Within DFT (PBEsol), the (001) NbNa3Se4 surface [I-43m, No. 217] (7.4 Å thin film) is found to have an ionization energy of 5.97 eV. Within HSE06 hybrid DFT, antimony at the lead position (Sb_Pb) (next to 3 Se and 3 Te) in Pb4SSe2Te [R3m, No. 160] (substituted fraction x = 1/16) is found to have a calculated widest gap near the Fermi level of 0.817 eV and a calculated gap between filled and empty levels of 0.000 eV. Within DFT (PBEsol), the (110) CoIr8 surface [I4/mmm, No. 139] (11.4 Å thin film) is found to have a calculated band gap of 0.00 eV. the (010) Sc3TeSe surface [P2_1/m, No. 11] (3.9 Å thin film) was studied in r2SCAN meta-GGA, where its surface energy equals 0.84 J/m2. the (101) PbCaBa surface [P4/nmm, No. 129] (4.4 Å thin film) was studied in r2SCAN meta-GGA, where its mean distance to the nearest neighbour equals 3.354 Å, its distance between the film's outermost nuclei equals 3.131 Å and its shortest distance between two atoms equals 3.245 Å. A neutral Zr vacancy (site 4 of 4) in Zr4NbCN4 [R3m] (30-atom cell) was studied in r2SCAN+D3(BJ), where its density of states within about 0.4 eV of the Fermi level equals 0.253 states/eV per atom. Within PET-OMAD-S (machine-learned potential), Hf substituting for Zr in Zr4Ru7Si6 [Im-3m] (1 in 8) is found to have a substitution energy of 0.04 eV. the (100) NiCaGe surface [P4/nmm, No. 129] (6.2 Å thin film) was studied in HISS (remark: doubtful: it includes the strain energy of another functional's geometry), where its surface energy equals 0.88 J/m2. ZnSn3O4 [Amm2, No. 38] was studied in optB86b-vdW+U, where its mean electron effective mass equals 0.56 m_e. Fe2SrNAs [Cmcm, No. 63] was studied in PET-OMat-S (machine-learned potential) (remark: without LO-TO splitting), where its highest zone-center phonon frequency equals 771 cm-1. Within DFT (PBEsol), the neutral oxygen interstitial (O_i) in Nb8AsP7 [P1, No. 1] (32-atom host supercell, chemical potentials taken from the elemental phases) is found to have a formation energy of -1.33 eV. BaPt2InSn [P21/m] was studied in DFT (PBEsol), where its formation energy equals -0.75 eV/atom.